First-principles data

In the lab, MnTe (hexagonal, P63/mmc) shows a density of 6 g/cm³ (298 K). DFT-PBEsol gives MnTe in Cmcm an a of 3.931 Å, a cell parameter along the b axis of 7.347 Å, a c-axis lattice parameter of 5.893 Å, a calculated density of 7.124 g/cm^3, a mean nearest-neighbour (NN) spacing of 2.753 Å and a minimum first-shell distance around Te of 2.753 Å.
DFT-PBE predicts that Ta₆V₃Fe₃B₂ in Imm2 has a maximum local spin moment of 0.890 Bohr magnetons.
GFN1-xTB (tight binding) predicts that In5AlP6 in P-4m2 (remark: without LO-TO splitting) has a top zone-centre optical mode of 366 cm^-1.
DFT-PBEsol predicts that ordered Hf₀.₅Zr₀.₅O₂ in P-4m2 has an E_form of -3.59 eV/atom.
DFT (r2SCAN) gives MnMoN₂ in P-6m2 (pressure: 12 GPa) a magnetic moment of 0.00 μB/atom.
hybrid DFT (HSE06) gives Ba₂TiRuO₆ in Fm-3m (initially I4/m) (remark: doubtful) a maximum local spin moment of 1.197 Bohr magnetons.
DFT (LDA) gives ordered Rb₀.₅Li₁.₅O in P-3m1 a reciprocal of the direction-averaged inverse hole effective mass of 5.854 m_e.
PBE+D3(BJ) predicts that VPtTe₄ in P2/m (uniaxial [001] strain of +1.5%, laterally clamped) has a mean nearest-neighbour (NN) spacing of 2.701 Å, a minimum first-shell distance around Te of 2.684 Å and a largest Te–ligand distance in the first coordination shell of 2.750 Å.
PBE+D3(BJ) gives SrSnSe3 in P63/mmc (on the lattice of SrSnS3) a calculated band-gap energy of 0.00 eV.
In the lab, HfC (NaCl type, Fm-3m) shows a formation enthalpy of -219 kJ/mol. revTPSS gives HfC in P6₃/mmc an E_form of -0.78 eV/atom.
MACE-MPA-0 (machine-learned potential) predicts that ZrPt₇Si₈ in Pm has a lowest zone-center optical phonon frequency (negative if imaginary) of 31.48 cm^-1.
MACE-MPA-0 (machine-learned potential) gives ordered GeS₀.₅Te₀.₅ in Pm ((001)-plane biaxial strain: -1%) an energy relative to the unstrained structure of 1.500 meV atom⁻¹ and a mean in-plane normal stress in the tension-positive convention of -0.981 GPa.